DFT results

1. carbon at the Σ5 (210)[001] symmetric tilt grain boundary in bcc molybdenum, solute coverage of one atom per 0.89 nm²: RPBE (remark: the same calculation in r2SCAN missed its lab check) energy change on moving the solute from an interstitial site in bulk Mo to the most stable segregation site -2.10 eV